Relaxed structures from a DFT study of the C vacancy at the C core of the basal 90° Shockley partial in SiC (P63mc)

They can include metastable forms and reference structures, such as a clean host or a free molecule. Learned potentials proposed many of the starting structures, and made any amorphous part.

The defect in the dipole's cell (C447Si448, charge -2), relaxed in r2SCAN:
895
Lattice="19.5304 -20.1947 -1.4829 17.7455 20.1947 1.5496 0 0 12.3107" pbc="T T T"
C 19.115 -17.971 0
Si 20.909 -17.35 -0.008
C 20.993 -15.455 0.007
C 15.697 -15.422 0.016
Si 17.467 -14.803 0.015
Si 22.784 -14.833 0.006
C 17.503 -12.907 0.026
C 22.821 -12.927 0.025
Si 15.737 -12.277 0.028
Si 21.046 -12.289 0.027
Si 26.393 -12.318 0.041
C 10.428 -10.413 0.03
C 15.735 -10.394 0.038
C 21.054 -10.393 0.039
C 26.401 -10.399 0.046
Si 13.96 -9.777 0.037
Si 19.273 -9.76 0.041
Si 24.621 -9.746 0.043
C 8.645 -7.946 0.012
C 13.936 -7.894 0.047
Si 10.412 -7.339 0.033
C 10.396 -5.477 0.047
C 31.815 -5.315 0.044
Si 6.918 -4.867 -0.005
Si 28.18 -4.552 0.046
C 6.962 -3.01 -0.012
C 33.745 -2.811 0.028
C 28.172 -2.585 0.036
Si 5.279 -2.285 -0.048
Si 31.972 -2.141 0.026
C 19.248 -7.864 0.051
C 24.616 -7.831 0.051
C 29.973 -7.821 0.052
Si 15.692 -7.256 0.053
Si 21.022 -7.229 0.052
Si 26.4 -7.167 0.053
C 15.635 -5.371 0.067
C 20.963 -5.34 0.062
C 26.383 -5.251 0.057
Si 12.128 -4.804 0.072
Si 17.385 -4.725 0.067
Si 22.735 -4.687 0.062
C 12.061 -2.919 0.108
C 17.261 -2.833 0.079
C 22.609 -2.799 0.071
Si 10.299 -2.375 0.148
Si 15.465 -2.216 0.091
Si 20.786 -2.184 0.073
Si 26.207 -2.051 0.071
C 15.221 -0.331 0.108
C 20.549 -0.302 0.078
C 25.78 -0.223 0.112
Si 13.386 0.279 0.148
Si 18.756 0.323 0.083
Si 24.022 0.36 0.086
C 9.828 -0.551 0.403
C 8.264 -0.585 1.133
Si 4.707 0.284 1.424
Si 6.775 2.733 1.437
Si 18.252 -17.335 1.543
C 23.664 -15.477 1.544
Si 7.765 -7.357 1.55
C 7.776 -5.501 1.54
C 4.408 -2.895 1.495
Si 7.871 -2.416 1.486
Si 2.693 -2.221 1.489
C 2.901 -0.325 1.462
C 34.897 -0.291 1.55
C 29.666 -0.183 1.512
Si 36.69 0.331 1.545
Si 31.425 0.382 1.541
C 4.932 2.171 1.454
C 6.827 4.653 1.488
Si 8.629 5.278 1.549
C 8.639 7.213 1.547
C 12.207 9.779 1.548
Si 10.429 10.445 1.541
C 15.8 12.309 1.539
C 21.096 12.278 1.544
Si 17.583 12.931 1.538
Si 22.867 12.879 1.547
Si 12.241 12.982 1.535
C 17.644 14.822 1.524
C 22.896 14.752 1.533
Si 19.432 15.447 1.52
Si 14.099 15.49 1.524
C 19.554 17.344 1.497
Si 17.811 17.994 1.5
C 18.338 -15.441 1.552
Si 14.834 -14.779 1.557
Si 20.117 -14.816 1.551
C 25.494 -12.953 1.573
C 14.86 -12.892 1.566
C 20.157 -12.915 1.564
Si 13.09 -12.274 1.567
Si 18.386 -12.284 1.567
Si 23.717 -12.299 1.569
C 13.086 -10.402 1.574
C 18.389 -10.394 1.577
C 23.728 -10.393 1.58
Si 11.31 -9.804 1.569
Si 16.612 -9.765 1.579
Si 21.944 -9.755 1.58
Si 27.292 -9.743 1.588
C 11.295 -7.935 1.573
C 16.584 -7.873 1.59
C 21.927 -7.852 1.59
C 27.296 -7.817 1.591
Si 13.048 -7.294 1.587
Si 18.349 -7.242 1.592
Si 23.707 -7.205 1.591
Si 29.079 -7.158 1.59
C 13.01 -5.418 1.605
C 18.288 -5.354 1.603
C 23.662 -5.311 1.599
C 29.093 -5.228 1.586
Si 9.537 -4.914 1.601
Si 14.745 -4.749 1.611
Si 20.05 -4.711 1.603
Si 25.444 -4.634 1.599
Si 30.925 -4.649 1.582
C 14.639 -2.856 1.631
C 19.922 -2.82 1.611
C 31.009 -2.756 1.57
C 25.34 -2.745 1.609
Si 18.116 -2.2 1.617
Si 34.672 -2.183 1.564
Si 23.48 -2.147 1.61
Si 29.212 -2.021 1.563
C 17.897 -0.315 1.622
C 23.178 -0.278 1.622
Si 16.087 0.309 1.638
Si 21.4 0.336 1.616
C 10.506 2.087 1.623
C 15.932 2.203 1.617
C 21.24 2.231 1.603
C 31.598 2.277 1.557
C 26.428 2.383 1.597
Si 12.301 2.771 1.619
Si 17.698 2.837 1.606
Si 22.988 2.869 1.599
Si 33.363 2.88 1.558
Si 28.166 3.004 1.564
C 12.237 4.673 1.585
C 17.613 4.727 1.588
C 22.92 4.76 1.587
C 28.181 4.866 1.569
Si 14.022 5.334 1.584
Si 19.381 5.363 1.585
Si 24.669 5.42 1.583
Si 29.948 5.444 1.569
C 13.992 7.241 1.568
C 19.339 7.258 1.572
C 24.643 7.298 1.576
C 29.955 7.321 1.576
Si 12.205 7.867 1.56
Si 17.561 7.879 1.569
Si 22.872 7.889 1.573
Si 28.18 7.916 1.576
C 17.55 9.77 1.556
C 22.857 9.765 1.563
Si 15.777 10.409 1.551
Si 21.089 10.392 1.557
Si 26.397 10.38 1.57
C 9.55 -3.084 1.657
Si 12.855 -2.257 1.654
C 12.548 -0.375 1.722
Si 26.642 0.511 1.666
Si 10.678 0.193 1.841
Si 7.473 0.199 2.755
C 5.605 -0.37 2.911
C 6.998 -2.994 3.027
Si 5.321 -2.263 3.006
Si 2.062 0.318 3.005
Si 28.8 0.531 3.039
C 7.686 2.095 2.968
C 2.247 2.21 3.013
Si 4.058 2.822 3.001
Si 5.936 5.322 3.034
C 16.9 17.361 3.045
C 19.116 -17.97 3.082
Si 20.911 -17.349 3.076
C 20.994 -15.454 3.088
C 15.697 -15.422 3.094
Si 17.466 -14.803 3.093
Si 22.786 -14.833 3.089
C 17.503 -12.907 3.104
C 22.822 -12.926 3.106
Si 15.737 -12.277 3.106
Si 21.046 -12.289 3.105
Si 26.393 -12.318 3.121
C 10.43 -10.415 3.107
C 15.736 -10.395 3.116
C 21.054 -10.393 3.116
C 26.4 -10.399 3.125
Si 13.961 -9.779 3.115
Si 19.273 -9.76 3.118
Si 24.621 -9.746 3.121
C 8.646 -7.955 3.092
C 13.936 -7.898 3.125
C 19.248 -7.864 3.129
C 24.616 -7.831 3.129
C 29.973 -7.821 3.13
Si 10.417 -7.358 3.117
Si 15.692 -7.258 3.131
Si 21.021 -7.229 3.13
Si 26.4 -7.167 3.13
C 10.408 -5.507 3.136
C 15.638 -5.374 3.145
C 20.963 -5.34 3.139
C 26.383 -5.251 3.135
C 31.815 -5.315 3.122
Si 6.927 -4.864 3.065
Si 17.387 -4.726 3.145
Si 22.735 -4.687 3.14
Si 28.18 -4.552 3.124
C 22.609 -2.799 3.148
C 33.746 -2.811 3.107
C 28.172 -2.585 3.114
Si 20.786 -2.184 3.15
Si 26.206 -2.051 3.148
Si 31.972 -2.141 3.105
C 32.266 -0.26 3.083
Si 34.048 0.347 3.09
C 18.598 2.216 3.146
C 34.218 2.241 3.095
C 23.857 2.257 3.14
C 29.012 2.399 3.097
Si 9.546 2.691 3.12
Si 20.355 2.849 3.14
Si 25.574 2.949 3.135
Si 30.765 2.934 3.097
C 9.53 4.624 3.105
C 14.935 4.712 3.127
C 20.274 4.738 3.126
C 25.546 4.825 3.123
C 30.818 4.817 3.106
Si 11.323 5.299 3.116
Si 16.712 5.354 3.124
Si 22.034 5.377 3.123
Si 27.303 5.455 3.111
C 11.312 7.222 3.101
C 16.672 7.253 3.11
C 21.996 7.266 3.113
C 27.296 7.325 3.114
Si 9.533 7.868 3.086
Si 14.886 7.875 3.105
Si 20.222 7.88 3.11
Si 25.522 7.905 3.114
C 9.538 9.79 3.079
C 14.883 9.773 3.092
C 20.207 9.765 3.098
C 25.512 9.772 3.109
Si 13.105 10.421 3.086
Si 18.438 10.401 3.093
Si 23.739 10.38 3.102
C 13.127 12.33 3.076
C 18.455 12.296 3.08
C 23.737 12.254 3.089
Si 14.919 12.947 3.075
Si 20.23 12.911 3.08
C 14.977 14.841 3.065
C 20.281 14.799 3.065
Si 22.057 15.407 3.067
Si 16.777 15.465 3.061
Si 12.134 -4.818 3.151
C 12.078 -2.932 3.187
C 17.268 -2.834 3.157
Si 10.315 -2.406 3.219
Si 15.475 -2.217 3.169
C 15.241 -0.332 3.188
C 20.549 -0.303 3.154
C 25.78 -0.223 3.19
Si 13.417 0.28 3.231
Si 18.757 0.322 3.157
Si 24.021 0.359 3.163
C 13.243 2.173 3.165
Si 15.018 2.82 3.152
C 9.889 -0.572 3.491
C 8.307 -0.563 4.167
Si 7.888 -2.392 4.533
C 2.938 -0.322 4.527
Si 4.761 0.287 4.481
C 4.948 2.178 4.529
Si 6.785 2.766 4.521
Si 18.25 -17.334 4.621
C 18.337 -15.44 4.63
Si 14.834 -14.779 4.635
Si 20.116 -14.814 4.629
C 14.86 -12.892 4.644
C 20.156 -12.914 4.642
Si 13.091 -12.275 4.645
Si 18.385 -12.284 4.644
Si 23.719 -12.3 4.649
Si 7.765 -7.355 4.626
C 7.777 -5.499 4.614
C 4.433 -2.881 4.555
C 31.008 -2.756 4.648
Si 2.711 -2.217 4.56
Si 34.673 -2.183 4.644
Si 29.211 -2.021 4.641
C 34.898 -0.291 4.632
C 29.665 -0.183 4.59
Si 36.692 0.332 4.63
Si 31.424 0.382 4.619
C 31.597 2.277 4.634
Si 33.363 2.88 4.635
Si 28.166 3.004 4.642
C 6.829 4.672 4.572
C 28.181 4.866 4.647
Si 8.633 5.289 4.628
Si 29.948 5.443 4.647
C 8.641 7.22 4.625
C 13.994 7.243 4.646
Si 12.207 7.87 4.638
Si 17.561 7.88 4.646
C 12.207 9.781 4.626
C 17.55 9.771 4.634
C 22.856 9.763 4.642
Si 10.43 10.446 4.618
Si 15.777 10.409 4.629
Si 21.089 10.391 4.635
Si 26.398 10.375 4.649
C 15.799 12.31 4.617
C 21.097 12.278 4.621
Si 17.582 12.93 4.616
Si 22.869 12.878 4.624
Si 12.241 12.982 4.613
C 17.642 14.822 4.604
C 22.903 14.754 4.609
Si 19.429 15.447 4.601
Si 14.099 15.49 4.602
C 19.546 17.343 4.583
Si 17.806 17.994 4.584
C 18.008 19.89 4.57
C 25.497 -12.957 4.657
C 13.088 -10.404 4.653
C 18.389 -10.394 4.655
C 23.729 -10.393 4.658
Si 11.312 -9.808 4.65
Si 16.612 -9.765 4.657
Si 21.944 -9.755 4.658
Si 27.292 -9.742 4.666
C 11.299 -7.943 4.657
C 16.584 -7.874 4.668
C 21.927 -7.852 4.667
C 27.296 -7.816 4.668
Si 13.05 -7.298 4.667
Si 18.349 -7.242 4.67
Si 23.707 -7.205 4.669
Si 29.079 -7.157 4.668
C 13.015 -5.424 4.685
C 18.289 -5.355 4.682
C 23.661 -5.31 4.676
C 29.093 -5.228 4.663
Si 9.539 -4.919 4.677
Si 14.749 -4.752 4.689
Si 20.05 -4.712 4.681
Si 25.444 -4.634 4.677
Si 30.925 -4.649 4.66
C 9.556 -3.089 4.729
C 14.649 -2.859 4.709
C 19.924 -2.821 4.689
C 25.34 -2.745 4.687
Si 12.869 -2.259 4.73
Si 18.12 -2.2 4.695
Si 23.48 -2.147 4.688
C 17.907 -0.316 4.7
C 23.177 -0.278 4.699
Si 16.105 0.31 4.715
Si 21.399 0.336 4.693
Si 26.642 0.511 4.744
C 10.517 2.086 4.696
C 15.937 2.204 4.692
C 21.239 2.23 4.681
C 26.428 2.383 4.674
Si 12.309 2.774 4.694
Si 17.701 2.838 4.683
Si 22.987 2.869 4.677
C 12.241 4.676 4.662
C 17.615 4.728 4.665
C 22.919 4.76 4.664
Si 14.025 5.336 4.662
Si 19.382 5.364 4.663
Si 24.67 5.419 4.661
C 19.34 7.258 4.65
C 24.644 7.297 4.654
C 29.956 7.32 4.654
Si 22.872 7.887 4.651
Si 28.18 7.915 4.653
C 12.581 -0.375 4.798
Si 10.714 0.183 4.921
Si 7.503 0.212 5.808
C 5.642 -0.364 5.982
C 7.704 2.102 6.041
Si 20.912 -17.349 6.15
Si 6.932 -4.853 6.138
C 7.008 -2.981 6.086
Si 5.334 -2.254 6.075
Si 2.099 0.316 6.084
Si 28.799 0.531 6.117
C 2.26 2.209 6.093
Si 4.076 2.814 6.084
C 4.141 4.713 6.108
Si 5.944 5.316 6.122
C 14.978 14.841 6.143
C 20.288 14.803 6.142
Si 22.066 15.417 6.139
Si 16.777 15.466 6.141
C 16.9 17.362 6.128
C 19.116 -17.969 6.156
C 20.994 -15.454 6.164
C 15.696 -15.422 6.172
Si 17.465 -14.802 6.171
Si 22.786 -14.834 6.166
C 17.503 -12.907 6.181
C 22.821 -12.927 6.183
Si 15.737 -12.277 6.184
Si 21.046 -12.289 6.183
Si 26.394 -12.316 6.2
C 10.428 -10.413 6.188
C 15.736 -10.394 6.194
C 21.054 -10.393 6.194
C 26.401 -10.398 6.203
Si 13.96 -9.778 6.195
Si 19.273 -9.76 6.196
Si 24.622 -9.746 6.199
C 8.645 -7.947 6.172
C 13.936 -7.896 6.207
C 19.248 -7.864 6.207
C 24.616 -7.83 6.206
C 29.973 -7.82 6.208
Si 10.417 -7.355 6.197
Si 15.692 -7.258 6.21
Si 21.022 -7.229 6.208
Si 26.4 -7.167 6.208
C 10.409 -5.505 6.215
C 15.638 -5.374 6.226
C 20.963 -5.34 6.218
C 26.383 -5.251 6.213
C 31.815 -5.315 6.2
Si 12.138 -4.819 6.227
Si 17.388 -4.727 6.224
Si 22.735 -4.687 6.218
Si 28.18 -4.552 6.201
C 17.27 -2.835 6.237
C 22.609 -2.799 6.226
C 33.744 -2.811 6.185
C 28.171 -2.585 6.192
Si 15.479 -2.218 6.249
Si 20.787 -2.184 6.229
Si 26.206 -2.051 6.226
Si 31.971 -2.14 6.183
C 20.549 -0.303 6.234
C 32.264 -0.26 6.161
Si 18.757 0.322 6.238
Si 34.045 0.348 6.168
Si 24.02 0.36 6.241
C 13.256 2.178 6.239
C 18.597 2.216 6.225
C 34.217 2.242 6.173
C 23.856 2.258 6.218
C 29.012 2.399 6.174
Si 9.563 2.701 6.191
Si 15.026 2.824 6.228
Si 20.355 2.849 6.218
Si 25.573 2.949 6.213
Si 30.764 2.934 6.175
C 9.538 4.632 6.179
C 14.94 4.716 6.204
C 20.274 4.738 6.204
C 25.546 4.825 6.201
C 30.818 4.817 6.184
Si 11.329 5.305 6.193
Si 16.715 5.356 6.201
Si 22.034 5.377 6.202
Si 27.303 5.456 6.189
C 11.315 7.226 6.178
C 16.673 7.255 6.187
C 21.996 7.266 6.192
C 27.296 7.325 6.192
Si 9.534 7.871 6.165
Si 14.889 7.878 6.182
Si 20.222 7.88 6.188
Si 25.522 7.905 6.193
C 9.538 9.791 6.157
C 14.883 9.775 6.169
C 20.207 9.766 6.176
C 25.512 9.771 6.188
Si 13.106 10.423 6.163
Si 18.439 10.402 6.171
Si 23.739 10.38 6.18
C 13.127 12.331 6.154
C 18.457 12.298 6.157
C 23.738 12.255 6.167
Si 14.919 12.948 6.154
Si 20.233 12.915 6.157
C 12.089 -2.937 6.26
Si 10.333 -2.409 6.283
C 15.262 -0.332 6.262
C 25.779 -0.223 6.267
Si 13.453 0.285 6.297
C 9.933 -0.578 6.542
C 8.388 -0.563 7.172
C 4.452 -2.876 7.632
Si 7.895 -2.373 7.589
Si 2.727 -2.215 7.639
C 2.977 -0.323 7.614
Si 4.84 0.278 7.584
C 4.974 2.169 7.616
Si 6.818 2.72 7.615
C 18.029 19.89 7.647
Si 18.25 -17.334 7.697
C 18.336 -15.44 7.707
Si 14.833 -14.779 7.713
Si 20.116 -14.815 7.705
C 25.497 -12.958 7.731
C 14.859 -12.891 7.721
C 20.156 -12.914 7.719
Si 13.09 -12.274 7.723
Si 18.385 -12.284 7.722
Si 23.719 -12.3 7.725
C 13.086 -10.402 7.731
C 18.389 -10.394 7.733
C 23.729 -10.394 7.735
Si 11.31 -9.803 7.73
Si 16.613 -9.764 7.735
Si 21.945 -9.755 7.735
Si 27.293 -9.742 7.744
C 11.295 -7.934 7.74
C 16.585 -7.873 7.747
C 21.927 -7.852 7.745
C 27.296 -7.816 7.746
Si 7.763 -7.341 7.706
Si 13.048 -7.292 7.749
Si 18.35 -7.242 7.748
Si 23.707 -7.205 7.746
Si 29.079 -7.157 7.746
C 7.775 -5.477 7.696
C 29.093 -5.228 7.741
Si 30.925 -4.649 7.737
C 31.008 -2.756 7.726
Si 34.674 -2.183 7.719
Si 29.211 -2.021 7.719
C 34.899 -0.29 7.705
C 29.664 -0.183 7.668
Si 36.694 0.332 7.7
Si 31.423 0.382 7.696
C 31.597 2.277 7.712
Si 33.362 2.88 7.713
Si 28.166 3.004 7.72
C 6.844 4.646 7.662
C 12.25 4.687 7.738
C 17.614 4.728 7.744
C 22.919 4.76 7.742
C 28.181 4.866 7.725
Si 8.64 5.289 7.706
Si 14.03 5.341 7.739
Si 19.382 5.364 7.741
Si 24.669 5.42 7.739
Si 29.948 5.444 7.725
C 8.642 7.22 7.702
C 13.997 7.247 7.723
C 19.34 7.259 7.729
C 24.643 7.298 7.732
C 29.956 7.321 7.732
Si 12.209 7.873 7.716
Si 17.562 7.881 7.725
Si 22.872 7.889 7.729
Si 28.18 7.917 7.732
C 12.208 9.783 7.703
C 17.551 9.772 7.712
C 22.857 9.765 7.72
Si 10.43 10.447 7.697
Si 15.777 10.41 7.707
Si 21.09 10.394 7.713
Si 26.397 10.379 7.728
C 15.801 12.311 7.695
C 21.1 12.282 7.699
Si 17.585 12.932 7.694
Si 22.871 12.884 7.701
Si 12.241 12.982 7.691
C 17.647 14.823 7.681
C 22.908 14.761 7.684
Si 14.099 15.49 7.68
Si 19.437 15.451 7.678
C 19.562 17.348 7.657
Si 17.817 17.995 7.661
C 13.009 -5.415 7.769
C 18.289 -5.355 7.761
C 23.662 -5.31 7.754
Si 9.539 -4.905 7.752
Si 14.746 -4.75 7.769
Si 20.05 -4.712 7.759
Si 25.444 -4.634 7.755
C 9.552 -3.079 7.79
C 14.645 -2.857 7.79
C 19.924 -2.821 7.768
C 25.34 -2.745 7.765
Si 12.865 -2.256 7.806
Si 18.119 -2.2 7.776
Si 23.48 -2.147 7.766
C 12.624 -0.369 7.85
C 17.904 -0.315 7.783
C 23.177 -0.278 7.778
Si 16.1 0.311 7.8
Si 21.399 0.336 7.772
Si 26.641 0.511 7.821
C 10.545 2.108 7.758
C 15.934 2.205 7.774
C 21.239 2.23 7.759
C 26.428 2.383 7.752
Si 12.324 2.788 7.765
Si 17.7 2.838 7.763
Si 22.987 2.869 7.755
Si 10.804 0.21 7.937
Si 7.964 0.14 8.935
C 5.721 -0.384 9.102
Si 2.087 0.316 9.146
C 19.115 -17.971 9.232
Si 20.91 -17.35 9.223
C 20.993 -15.455 9.24
C 15.696 -15.422 9.249
Si 17.466 -14.803 9.248
Si 22.784 -14.834 9.24
C 8.644 -7.942 9.248
Si 6.95 -4.816 9.231
C 7.046 -2.907 9.198
Si 5.343 -2.24 9.164
C 32.265 -0.26 9.238
Si 34.046 0.348 9.243
Si 28.799 0.531 9.195
C 7.788 2.056 9.152
C 2.257 2.209 9.164
C 34.217 2.241 9.25
Si 4.074 2.813 9.154
C 4.14 4.712 9.182
Si 5.945 5.313 9.194
Si 9.535 7.869 9.243
C 9.539 9.79 9.235
C 14.883 9.775 9.248
Si 13.106 10.422 9.242
Si 18.44 10.404 9.249
C 13.127 12.331 9.232
C 18.46 12.299 9.235
C 23.739 12.262 9.244
Si 14.919 12.948 9.231
Si 20.236 12.918 9.235
C 14.978 14.841 9.22
C 20.295 14.806 9.219
Si 22.076 15.424 9.216
Si 16.779 15.466 9.217
C 16.902 17.362 9.201
C 17.503 -12.907 9.259
C 22.821 -12.927 9.259
Si 15.737 -12.277 9.262
Si 21.046 -12.289 9.26
Si 26.394 -12.318 9.275
C 10.427 -10.412 9.265
C 15.735 -10.394 9.272
C 21.054 -10.393 9.272
C 26.401 -10.399 9.279
Si 13.961 -9.777 9.272
Si 19.273 -9.76 9.274
Si 24.622 -9.746 9.276
C 13.937 -7.895 9.284
C 19.248 -7.864 9.285
C 24.616 -7.831 9.284
C 29.973 -7.821 9.286
Si 10.412 -7.338 9.279
Si 15.693 -7.256 9.288
Si 21.022 -7.229 9.286
Si 26.4 -7.167 9.286
C 10.394 -5.478 9.301
C 15.637 -5.372 9.304
C 20.963 -5.34 9.296
C 26.383 -5.251 9.29
C 31.815 -5.315 9.277
Si 12.119 -4.793 9.305
Si 17.387 -4.725 9.302
Si 22.736 -4.687 9.296
Si 28.18 -4.552 9.279
C 12.037 -2.9 9.335
C 17.266 -2.833 9.315
C 22.609 -2.799 9.304
C 33.745 -2.811 9.261
C 28.171 -2.585 9.27
Si 10.262 -2.323 9.334
Si 15.472 -2.216 9.329
Si 20.787 -2.184 9.307
Si 26.206 -2.051 9.304
Si 31.972 -2.14 9.26
C 20.549 -0.303 9.312
C 25.779 -0.223 9.345
Si 18.757 0.323 9.318
Si 24.021 0.36 9.319
C 13.245 2.177 9.323
C 18.597 2.217 9.304
C 23.857 2.257 9.295
C 29.012 2.399 9.252
Si 9.597 2.722 9.271
Si 15.021 2.822 9.31
Si 20.355 2.849 9.297
Si 25.573 2.949 9.29
Si 30.764 2.934 9.253
C 9.55 4.641 9.256
C 14.937 4.714 9.284
C 20.274 4.738 9.282
C 25.546 4.825 9.279
C 30.817 4.818 9.262
Si 11.335 5.311 9.271
Si 16.713 5.355 9.28
Si 22.034 5.377 9.28
Si 27.303 5.456 9.267
C 11.318 7.229 9.256
C 16.673 7.254 9.265
C 21.996 7.267 9.269
C 27.295 7.325 9.27
Si 14.888 7.878 9.261
Si 20.223 7.882 9.266
Si 25.521 7.907 9.27
C 20.209 9.768 9.254
C 25.511 9.774 9.266
Si 23.739 10.385 9.257
C 9.866 -0.452 9.439
C 15.242 -0.33 9.351
Si 13.419 0.284 9.389
Si 4.771 0.272 10.623
C 4.434 -2.889 10.707
Si 2.712 -2.22 10.709
C 2.937 -0.327 10.672
C 29.665 -0.183 10.746
C 4.959 2.164 10.68
Si 6.809 2.717 10.674
C 6.838 4.643 10.725
C 19.56 17.344 10.728
Si 17.816 17.995 10.733
C 18.022 19.89 10.716
Si 18.251 -17.335 10.774
C 23.667 -15.482 10.773
C 18.337 -15.441 10.784
Si 14.834 -14.779 10.79
Si 20.116 -14.815 10.782
C 25.495 -12.957 10.806
C 14.859 -12.891 10.799
C 20.156 -12.915 10.796
Si 13.09 -12.274 10.8
Si 18.385 -12.284 10.799
Si 23.718 -12.3 10.801
C 13.086 -10.402 10.808
C 18.389 -10.394 10.81
C 23.728 -10.393 10.812
Si 11.31 -9.802 10.805
Si 16.613 -9.764 10.812
Si 21.945 -9.755 10.813
Si 27.292 -9.742 10.821
C 11.296 -7.934 10.811
C 16.585 -7.873 10.824
C 21.927 -7.852 10.823
C 27.296 -7.816 10.824
Si 7.767 -7.339 10.781
Si 13.047 -7.288 10.821
Si 18.35 -7.242 10.826
Si 23.707 -7.205 10.824
Si 29.079 -7.157 10.823
C 7.776 -5.475 10.775
C 13.005 -5.409 10.838
C 18.289 -5.354 10.838
C 23.662 -5.311 10.832
C 29.093 -5.228 10.819
Si 9.518 -4.85 10.831
Si 14.741 -4.746 10.843
Si 20.05 -4.711 10.837
Si 25.444 -4.634 10.832
Si 30.925 -4.649 10.815
C 19.922 -2.82 10.846
C 31.008 -2.756 10.803
C 25.34 -2.745 10.842
Si 7.799 -2.279 10.812
Si 34.674 -2.183 10.795
Si 23.48 -2.147 10.844
Si 29.212 -2.021 10.796
C 34.898 -0.291 10.781
Si 21.4 0.336 10.85
Si 36.692 0.331 10.774
Si 31.424 0.382 10.774
C 21.24 2.231 10.837
C 31.597 2.277 10.789
C 26.428 2.383 10.83
Si 17.699 2.838 10.841
Si 22.988 2.87 10.833
Si 33.362 2.88 10.79
Si 28.166 3.004 10.797
C 12.241 4.677 10.818
C 17.613 4.728 10.822
C 22.919 4.76 10.82
C 28.181 4.866 10.803
Si 8.635 5.28 10.782
Si 14.024 5.336 10.819
Si 19.382 5.364 10.819
Si 24.669 5.42 10.817
Si 29.948 5.444 10.803
C 8.641 7.215 10.78
C 13.994 7.243 10.802
C 19.339 7.258 10.806
C 24.643 7.298 10.81
C 29.955 7.321 10.81
Si 12.207 7.87 10.795
Si 17.561 7.88 10.802
Si 22.872 7.89 10.807
Si 28.179 7.917 10.81
C 12.207 9.781 10.783
C 17.551 9.771 10.789
C 22.858 9.767 10.797
Si 10.43 10.445 10.775
Si 15.777 10.41 10.785
Si 21.093 10.397 10.791
Si 26.397 10.383 10.804
C 15.801 12.31 10.772
C 21.105 12.288 10.777
Si 17.584 12.932 10.771
Si 22.878 12.895 10.779
Si 12.241 12.982 10.769
C 17.646 14.823 10.757
C 22.922 14.78 10.763
Si 19.435 15.449 10.753
Si 14.099 15.49 10.757
C 9.504 -2.97 10.885
C 14.627 -2.852 10.862
Si 12.837 -2.25 10.88
Si 18.117 -2.199 10.853
C 12.511 -0.373 10.939
C 17.9 -0.314 10.861
C 23.177 -0.278 10.856
Si 16.093 0.311 10.879
Si 26.642 0.511 10.899
C 10.517 2.104 10.852
C 15.933 2.204 10.852
Si 12.308 2.774 10.854
Si 10.607 0.202 11.006
Si 7.325 0.043 12.031
C 5.504 -0.395 12.193
Si 2.075 0.314 12.224
C 7.678 2.017 12.188
C 2.252 2.206 12.239
Si 4.066 2.814 12.226
C 32.266 -0.26 12.315
Si 34.047 0.348 12.321
Si 28.8 0.531 12.272
C 34.217 2.241 12.327
C 29.012 2.399 12.33
Si 30.765 2.934 12.331
C 9.524 4.61 12.337
C 30.818 4.817 12.34
Si 5.94 5.315 12.263
Si 11.32 5.292 12.349
Si 27.303 5.456 12.344
C 11.311 7.218 12.334
C 16.671 7.253 12.343
C 21.996 7.267 12.346
C 27.295 7.325 12.347
Si 9.532 7.866 12.32
Si 14.887 7.875 12.339
Si 20.222 7.881 12.342
Si 25.521 7.907 12.347
C 9.538 9.789 12.313
C 14.883 9.774 12.325
C 20.208 9.767 12.33
C 25.511 9.774 12.342
Si 13.105 10.422 12.32
Si 18.439 10.402 12.326
Si 23.74 10.386 12.334
C 13.127 12.33 12.309
C 18.457 12.298 12.312
C 23.741 12.264 12.322
Si 14.919 12.948 12.308
Si 20.233 12.915 12.312
C 14.978 14.841 12.297
C 20.288 14.802 12.296
Si 22.066 15.416 12.294
Si 16.778 15.466 12.293
C 16.902 17.361 12.276
C 13.239 2.172 12.401
C 18.598 2.217 12.381
C 23.857 2.257 12.373
Si 9.537 2.665 12.35
Si 15.016 2.818 12.387
Si 20.355 2.849 12.374
Si 25.574 2.949 12.368
C 14.935 4.711 12.361
C 20.274 4.738 12.359
C 25.546 4.825 12.356
Si 16.711 5.354 12.358
Si 22.034 5.377 12.357
C 18.015 19.889 13.794
